HSE06 ΔSCF on r²SCAN+rVV10 geometries predicts that a surface Hf atom (bonded to 6 O, and to O of the adsorbate; 1.6 Å below the adsorbate-free surface's top heavy atom) beside intact adsorbed SiMe3(OEt) on hydroxylated m-HfO$_2$($\bar{1}$11) slab with 2.3 singly coordinated and 2.3 bridge-bonded OH groups per nm² of surface (surface coverage 0.76 nm⁻²) (remark: its lab check passed, but had no case like this; its calibration, in a metal, may not carry over; less sure for a transition metal in a compound) has an E$_B$(Hf 4f7/2) (adsorbate-free surface E$_{vac}$ = 0, calibrated to one experimental line) of 21.66 eV.